Task: estimate the r²SCAN+rVV10 result for Rb2P2S6 (space group Immm).
Answer: specific isochoric heat capacity cv at T = 298 K 0.508 J/g·K

Task: estimate the r²SCAN+U result for Mn₃FeO₈ (space group P6₃mc).
Answer: specific isochoric heat capacity cv at T = 298 K 0.601 J/g·K

Q: What does r2SCAN give for TlInS₂ (thallium indium disulfide) (space group R3̄m)?
A: The specific isochoric heat capacity cv at T = 298 K is 0.247 J/g·K.

Task: estimate the r²SCAN+rVV10 result for wurtzite copper(I) iodide (space group P6₃mc).
Answer: specific isochoric heat capacity cv at T = 298 K 0.255 J/g·K

Task: estimate the r2SCAN result for Cs₂CO₃ (cesium carbonate) (space group P2₁/c).
Answer: specific isochoric heat capacity cv at T = 298 K 0.336 J/g·K

Task: estimate the r2SCAN result for Cu2ZnSiSeS3 (space group Cm).
Answer: specific isochoric heat capacity cv at T = 298 K 0.449 J/g·K

Q: What does r2SCAN give for perovskite cesium calcium hydride?
A: The specific isochoric heat capacity cv at T = 298 K is 0.459 J/g·K.

Q: What does r2SCAN give for SrSc4Si5O17 (space group P21/m)?
A: The specific isochoric heat capacity cv at T = 298 K is 0.660 J/g·K.

Q: What does r²SCAN+U+rVV10 give for Rb₂MnCl₆ (space group Fm3̄m)?
A: The specific isochoric heat capacity cv at T = 298 K is 0.481 J/g·K.

Q: What does r2SCAN give for LaYO₂Te (space group I4mm)?
A: The specific isochoric heat capacity cv at T = 298 K is 0.281 J/g·K.

Q: What does r²SCAN+rVV10 give for K₂NaAlP₂ (space group Ibam)?
A: The specific isochoric heat capacity cv at T = 298 K is 0.723 J/g·K.

Q: What does r2SCAN give for AgAuS₄ (space group P2/c)?
A: The specific isochoric heat capacity cv at T = 298 K is 0.312 J/g·K.

Task: estimate the r²SCAN+U result for Mg3VO4 (space group P2/c).
Answer: specific isochoric heat capacity cv at T = 298 K 0.793 J/g·K

Task: estimate the r2SCAN result for La(CN2)Br (space group P21/m).
Answer: specific isochoric heat capacity cv at T = 298 K 0.361 J/g·K

Q: What does r²SCAN+rVV10 give for PBr₇ (phosphorus heptabromide) (space group Pnma)?
A: The specific isochoric heat capacity cv at T = 298 K is 0.317 J/g·K.

Task: estimate the r²SCAN+U result for SrV4O9 (space group P4/n).
Answer: specific isochoric heat capacity cv at T = 298 K 0.586 J/g·K

Q: What does r2SCAN give for Sr₂CaO₃ (space group Fddd)?
A: The specific isochoric heat capacity cv at T = 298 K is 0.501 J/g·K.

Task: estimate the r2SCAN result for CsSbF₆ (cesium hexafluoroantimonate) (space group R3̄).
Answer: specific isochoric heat capacity cv at T = 298 K 0.451 J/g·K

Q: What does r²SCAN+rVV10 give for ordered Mg₀.₅Cd₀.₅Se (space group R3m)?
A: The specific isochoric heat capacity cv at T = 298 K is 0.319 J/g·K.

Q: What does r2SCAN give for CuAlSnS₄ (space group Imma)?
A: The specific isochoric heat capacity cv at T = 298 K is 0.461 J/g·K.

Q: What does r2SCAN give for ScGaO₃ (space group P6₃cm)?
A: The specific isochoric heat capacity cv at T = 298 K is 0.573 J/g·K.

Task: estimate the r²SCAN+rVV10 result for Tb(OH)₂Cl (space group P2₁/m).
Answer: specific isochoric heat capacity cv at T = 298 K 0.438 J/g·K

Q: What does r²SCAN+U give for LaCoTeO₆ (space group P312)?
A: The specific isochoric heat capacity cv at T = 298 K is 0.387 J/g·K.

Task: estimate the r2SCAN result for Sr3LaRhO6 (space group R-3c).
Answer: specific isochoric heat capacity cv at T = 298 K 0.387 J/g·K

Q: What does r2SCAN give for Sr₃Be₂O₅ (space group P2₁/c)?
A: The specific isochoric heat capacity cv at T = 298 K is 0.512 J/g·K.

Task: estimate the r²SCAN+U result for Mg₇FeSi₄O₁₆ (space group P1̄).
Answer: specific isochoric heat capacity cv at T = 298 K 0.794 J/g·K

Q: What does r²SCAN+rVV10 give for CuIn₅Se₈ (space group P4̄2m)?
A: The specific isochoric heat capacity cv at T = 298 K is 0.263 J/g·K.

Task: estimate the r2SCAN result for Tl3BO3 (space group P63/m).
Answer: specific isochoric heat capacity cv at T = 298 K 0.204 J/g·K

Q: What does r²SCAN+rVV10 give for Ga₂Te₅ (digallium pentatelluride) (space group Cmc2₁)?
A: The specific isochoric heat capacity cv at T = 298 K is 0.217 J/g·K.

Task: estimate the r2SCAN result for Sr10(PO4)6S (space group P-3).
Answer: specific isochoric heat capacity cv at T = 298 K 0.495 J/g·K

Task: estimate the r²SCAN+U result for SrAgNiF₆ (space group P2₁/c).
Answer: specific isochoric heat capacity cv at T = 298 K 0.539 J/g·K

Task: estimate the r²SCAN+U result for ordered Ba₀.₅Ca₀.₅CoF₄ (space group P1̄).
Answer: specific isochoric heat capacity cv at T = 298 K 0.589 J/g·K